First-principles data

monoclinic ScIn3N4 (#8), +1.6% biaxial strain in the (001) plane by DFT (PBE) → electron effective mass 0.12 m_e
orthorhombic GeSi2O6 (#21), +3.6% biaxial strain in the (100) plane by PW91 → theoretical energy gap 4.17 eV
tetragonal La2FeAlO6 (#87) by PET-OMat-S (machine-learned potential) → volume 11.5 Å^3/atom
hcp Rh (P63/mmc), +0.5% uniaxial strain along [0001] by DFT (r2SCAN) → D(E) averaged from about 0.2 eV below to about 0.2 eV above EF 1.632 states/eV per atom, strain energy Es 0.424 meV atom⁻¹, tension-positive uniaxial stress 1.501 GPa
Si2GeSn (P-4m2), -0.75% biaxial strain in the (001) plane by hybrid DFT (HSE06) → theoretical energy gap 0.70 eV
Hf4AlN3 (P63/mmc) by DFT (PBE) → formation energy -1.54 eV/atom
orthorhombic HfSnS4 (#65) by rSCAN → volume 22.7 Å^3/atom
trigonal SnGe9Si6 (#156) by DFT (PBE) → formation energy 0.06 eV/atom
tetragonal In2AlP2As (#119) by DFT (PBEsol) → reciprocal of the direction-averaged inverse hole effective mass 0.157 m_e, GH 33.46 GPa, Young's modulus (Voigt–Reuss–Hill average) 86.40 GPa, stiffness matrix element C11 122.4 GPa, stiffness matrix element C12 32.18 GPa
cubic YAu2Tl (#225), at 1.5 GPa by DFT (PBEsol) → lowest zone-center optical phonon frequency (negative if imaginary) 73.00 1/cm
orthorhombic NiCdO4 (#74), at 9 GPa by DFT (PBEsol) → volume 12.0 Å^3/atom
orthorhombic Ta3NbC4 (#65) by DFT (PBEsol) (remark: doubtful: it includes the strain energy of another functional's geometry) → formation energy -0.71 eV/atom